Calculations on an O vacancy near the interface of SiO2 on the polar faces of 4H-SiC (model 3) (0.8 Å into the amorphous SiO2 from interface 1, the Si face, (0001), of 4H-SiC against SiO2) with TASK (remark: one site in one model; one charge is only metastable; the same calculation in HSE06 missed its lab check) yield a position of the +2/0 charge transition level relative to the valence-band maximum of 4H-SiC of -0.56 eV and a position of the +1/0 charge transition level relative to the valence-band maximum of 4H-SiC of -1.35 eV.